Computed values

| Crystal | Method | Centroid of the W-projected phonon DOS [cm⁻¹] | Centroid of the Ni-projected phonon DOS [cm⁻¹] |
|---|---|---|---|
| D1a WNi₄ | DFT (r2SCAN) | 141 | 212 |